Computed values

formula & symmetry & functional & energy relative to the Pna21 order [meV/atom] \\
\hline
HgCdS$_2$ & Cm & MACE-MPA-0 (machine-learned potential) & -1.934 \\